DFT results

Crystal & Space group & System & Functional & Remark & Result \\
\hline
KBe4P3 & R-3m, #166 & (10-14)-oriented surface & r²SCAN & - & surface energy 0.39 J/m2 \\
Pd3Au7 & C2/m, #12 & - & r²SCAN & - & formation energy -0.10 eV/atom \\
PdPtRu2Te8 & P-1, #2 & - & r²SCAN+rVV10 & - & computed band gap 0.00 eV \\
HfGeO4 (hafnium germanate) & I41/amd, #141 & - & G0W0 from r²SCAN (with r²SCAN's spin-orbit coupling added) & - & computed least direct gap by G0W0 with spin-orbit coupling 6.95 eV; computed excess of the least direct gap over the band gap by G0W0 with spin-orbit coupling 0.00 eV \\
BeGa2O4 & Pnma, #62 & (111)-oriented surface & r²SCAN+rVV10 & - & surface energy 1.81 J/m2 \\
Al8Si3C9 & R-3, #148 & - & r²SCAN & - & volume 10.9 Å³/atom \\
Ru4Si3 & Pnma, #62 & (010)-oriented surface & r²SCAN & - & surface energy 2.18 J/m2 \\
Y3AlC3 & P63/m, #176 & - & r²SCAN+rVV10 & - & volume 17.0 Å³/atom \\
Ca2Al2S5 & C2/c, #15 & (100)-oriented surface & r²SCAN & - & surface energy 0.32 J/m2 \\
NaDyO2 & C2/c & - & r²SCAN+rVV10 & - & density 6.74 g/cm³; energy above competing phases -128 meV/atom \\
SrCu2O4 & Pbcm & - & HSE & - & computed band gap 2.19 eV \\
CaRe9Ru50 & P-62m & - & GGA-PBEsol & - & shear modulus 202 GPa; Young's modulus 506 GPa \\
DyUO4 & Fd-3m, #227 & - & r²SCAN & 4f levels left out & computed band gap 0.52 eV \\
CuP2O6 (copper metaphosphate) & C2/c, #15 & - & r²SCAN+U+rVV10 & - & shear modulus 45 GPa; Young's modulus 120 GPa \\
NiGaF7 & P21/c, #14 & - & r²SCAN+rVV10 & - & density 4.43 g/cm³; energy above competing phases 24 meV/atom; cohesive energy 3.75 eV/atom \\
TaNi6Be & Fm-3m, #225 & (111)-oriented surface & r²SCAN & - & surface energy 2.33 J/m2 \\